Computed values

ZnIn₂S₂Se₂ (C2) was studied in r²SCAN, where its m_e* equals 0.18 m0. Zn₃Al (I4/mmm) was studied in GGA-PBEsol, where its ab-plane ρ × λ equals 5.772 10⁻¹⁶ Ω m² and its ρλ along the c-axis equals 6.066 10⁻¹⁶ Ω m². Within r²SCAN, YPd₂Al (P6₃/mmc) (remark: without LO-TO splitting) is found to have a maximum zone-center phonon frequency (no LO-TO splitting) of 286 cm⁻¹. Al₃PAsSb (P3m1) was studied in GGA-PBEsol (remark: doubtful), where its static relative permittivity equals 12.1. HfNi4Pt (F-43m) was studied in SevenNet-l3i5 (machine-learned potential), where its wavenumber of the lowest-lying optical phonon at the Brillouin zone centre (negative if imaginary) equals 87.26 cm⁻¹. ordered MgZr₀.₅Ti₁.₅O₅ (Cm) was studied in GGA-PBEsol, where its average volume per atom equals 11.8 Å3/atom. RbZnAs (P6₃/mmc) was studied in HSE, where its average volume per atom equals 28.9 Å3/atom. Within MVS, ordered Mg₀.₅Cd₀.₅S₀.₅Te₀.₅ (Pmm2) (under biaxial strain of -4.5% in the (001) plane) is found to have a calculated lowest direct bandgap of 1.974 eV.